Calculated properties

* GaIn3Ca (space group C2/m): DFT (r2SCAN) imaginary dielectric function ε2 (interband only) at 0.5 eV 129, imaginary dielectric function ε2 (interband only) at 0.75 eV 79, imaginary dielectric function ε2 (interband only) at 1 eV 58, imaginary dielectric function ε2 (interband only) at 1.25 eV 48, imaginary dielectric function ε2 (interband only) at 1.5 eV 38, imaginary dielectric function ε2 (interband only) at 2 eV 26
* AgIrHf4 (space group P4/mmm): DFT (r2SCAN) imaginary dielectric function ε2 (interband only) at 3 eV 17, imaginary dielectric function ε2 (interband only) at 5 eV 10
* La2Ni4CuP3 (space group P-4m2): DFT (r2SCAN) imaginary dielectric function ε2 (interband only) at 3 eV 11, imaginary dielectric function ε2 (interband only) at 5 eV 8.9
* MgSr2SbO6 (space group R-3): DFT (r2SCAN) imaginary dielectric function ε2 (interband only) at 3 eV 0.03, imaginary dielectric function ε2 (interband only) at 5 eV 0.12
* La2AgAu3Sn4 (space group P-4m2): DFT (r2SCAN) imaginary dielectric function ε2 (interband only) at 0.5 eV 40, imaginary dielectric function ε2 (interband only) at 0.75 eV 26, imaginary dielectric function ε2 (interband only) at 1 eV 23, imaginary dielectric function ε2 (interband only) at 1.25 eV 25, imaginary dielectric function ε2 (interband only) at 1.5 eV 26, imaginary dielectric function ε2 (interband only) at 2 eV 21
* HfNb2Si2 (space group P4/mbm): DFT (r2SCAN) imaginary dielectric function ε2 (interband only) at 0.5 eV 46, imaginary dielectric function ε2 (interband only) at 0.75 eV 43, imaginary dielectric function ε2 (interband only) at 1 eV 36, imaginary dielectric function ε2 (interband only) at 1.25 eV 37, imaginary dielectric function ε2 (interband only) at 1.5 eV 29, imaginary dielectric function ε2 (interband only) at 2 eV 22
* GaNi4Ta (space group C2/m): DFT (r2SCAN) imaginary dielectric function ε2 (interband only) at 0.5 eV 81, imaginary dielectric function ε2 (interband only) at 0.75 eV 56, imaginary dielectric function ε2 (interband only) at 1 eV 40, imaginary dielectric function ε2 (interband only) at 1.25 eV 27, imaginary dielectric function ε2 (interband only) at 1.5 eV 21, imaginary dielectric function ε2 (interband only) at 2 eV 17
* InIr2Y6 (space group Immm): DFT (r2SCAN) imaginary dielectric function ε2 (interband only) at 0.5 eV 54, imaginary dielectric function ε2 (interband only) at 0.75 eV 40, imaginary dielectric function ε2 (interband only) at 1 eV 35, imaginary dielectric function ε2 (interband only) at 1.25 eV 30, imaginary dielectric function ε2 (interband only) at 1.5 eV 25, imaginary dielectric function ε2 (interband only) at 2 eV 19
* SnCu8S8 (space group P-4m2): DFT (r2SCAN) imaginary dielectric function ε2 (interband only) at 0.5 eV 36, imaginary dielectric function ε2 (interband only) at 0.75 eV 13, imaginary dielectric function ε2 (interband only) at 1 eV 6.4, imaginary dielectric function ε2 (interband only) at 1.25 eV 2.9, imaginary dielectric function ε2 (interband only) at 1.5 eV 1.5, imaginary dielectric function ε2 (interband only) at 2 eV 1.9
* ZnIrNiTi (space group I-4m2): DFT (r2SCAN) imaginary dielectric function ε2 (interband only) at 0.5 eV 26, imaginary dielectric function ε2 (interband only) at 0.75 eV 30, imaginary dielectric function ε2 (interband only) at 1 eV 23, imaginary dielectric function ε2 (interband only) at 1.25 eV 25, imaginary dielectric function ε2 (interband only) at 1.5 eV 25, imaginary dielectric function ε2 (interband only) at 2 eV 26
* ZrSc3P3 (space group P2_13): DFT (r2SCAN) imaginary dielectric function ε2 (interband only) at 0.5 eV 88, imaginary dielectric function ε2 (interband only) at 0.75 eV 40, imaginary dielectric function ε2 (interband only) at 1 eV 23, imaginary dielectric function ε2 (interband only) at 1.25 eV 23, imaginary dielectric function ε2 (interband only) at 1.5 eV 20, imaginary dielectric function ε2 (interband only) at 2 eV 12
* Hf2Ir (space group Fd-3m): DFT (r2SCAN) imaginary dielectric function ε2 (interband only) at 3 eV 22, imaginary dielectric function ε2 (interband only) at 5 eV 13
* PdGeAs4 (space group P2_1/c): DFT (r2SCAN) imaginary dielectric function ε2 (interband only) at 3 eV 21, imaginary dielectric function ε2 (interband only) at 5 eV 8.3
* Hf4Ni3Pd (space group Pmm2): DFT (r2SCAN) imaginary dielectric function ε2 (interband only) at 0.5 eV 61, imaginary dielectric function ε2 (interband only) at 0.75 eV 58, imaginary dielectric function ε2 (interband only) at 1 eV 47, imaginary dielectric function ε2 (interband only) at 1.25 eV 33, imaginary dielectric function ε2 (interband only) at 1.5 eV 27, imaginary dielectric function ε2 (interband only) at 2 eV 18
* Y2LaS3 (space group P-3m1): DFT (r2SCAN) imaginary dielectric function ε2 (interband only) at 3 eV 1.4, imaginary dielectric function ε2 (interband only) at 5 eV 3.4
* RhTiHf (space group I4mm): DFT (r2SCAN) imaginary dielectric function ε2 (interband only) at 0.5 eV 84, imaginary dielectric function ε2 (interband only) at 0.75 eV 49, imaginary dielectric function ε2 (interband only) at 1 eV 31, imaginary dielectric function ε2 (interband only) at 1.25 eV 27, imaginary dielectric function ε2 (interband only) at 1.5 eV 28, imaginary dielectric function ε2 (interband only) at 2 eV 30
* Ga2PtPdSr (space group P4/nmm): DFT (r2SCAN) imaginary dielectric function ε2 (interband only) at 3 eV 5.5, imaginary dielectric function ε2 (interband only) at 5 eV 4.5
* Tl2EuSr (space group P4/mmm): DFT (r2SCAN) imaginary dielectric function ε2 (interband only) at 0.5 eV 66, imaginary dielectric function ε2 (interband only) at 0.75 eV 39, imaginary dielectric function ε2 (interband only) at 1 eV 25, imaginary dielectric function ε2 (interband only) at 1.25 eV 20, imaginary dielectric function ε2 (interband only) at 1.5 eV 18, imaginary dielectric function ε2 (interband only) at 2 eV 13
* TaPd3Zn2 (space group P4/mmm): DFT (r2SCAN) imaginary dielectric function ε2 (interband only) at 3 eV 14, imaginary dielectric function ε2 (interband only) at 5 eV 7.6
* Rh2NbZr3 (space group P4/mmm): DFT (r2SCAN) imaginary dielectric function ε2 (interband only) at 3 eV 14, imaginary dielectric function ε2 (interband only) at 5 eV 14
* Rh6MoSc (space group P4/mmm): DFT (r2SCAN) imaginary dielectric function ε2 (interband only) at 0.5 eV 62, imaginary dielectric function ε2 (interband only) at 0.75 eV 57, imaginary dielectric function ε2 (interband only) at 1 eV 57, imaginary dielectric function ε2 (interband only) at 1.25 eV 59, imaginary dielectric function ε2 (interband only) at 1.5 eV 66, imaginary dielectric function ε2 (interband only) at 2 eV 41
* Al3Ga2Ba2 (space group C2/m): DFT (r2SCAN) imaginary dielectric function ε2 (interband only) at 3 eV 14, imaginary dielectric function ε2 (interband only) at 5 eV 4.8
* Ca2Cu4AuGe3 (space group P-4m2): DFT (r2SCAN) imaginary dielectric function ε2 (interband only) at 0.5 eV 74, imaginary dielectric function ε2 (interband only) at 0.75 eV 46, imaginary dielectric function ε2 (interband only) at 1 eV 31, imaginary dielectric function ε2 (interband only) at 1.25 eV 25, imaginary dielectric function ε2 (interband only) at 1.5 eV 20, imaginary dielectric function ε2 (interband only) at 2 eV 11
* In2Au2Ba (space group I4/mmm): DFT (r2SCAN) imaginary dielectric function ε2 (interband only) at 3 eV 8.8, imaginary dielectric function ε2 (interband only) at 5 eV 5.3